Simulation summary

Q: What does PET-MAD-S 1.6 (machine-learned potential) give for Ba2ZnIn (Fm-3m)?
A: The formation energy from the elements is -0.4 eV atom⁻¹.

Task: estimate the GGA-PBEsol result for AgAu6In2 (P42/mnm).
Answer: formation energy from the elements -0.1 eV atom⁻¹

Q: What does LDA give for PtS9SeSn4 (Cm) (remark: doubtful: it includes the strain energy of another functional's geometry)?
A: The formation energy from the elements is -0.5 eV atom⁻¹.

Q: What does HSE give for Ba4LiCu2AgAs4 (Cm)?
A: The formation energy from the elements is -0.9 eV atom⁻¹.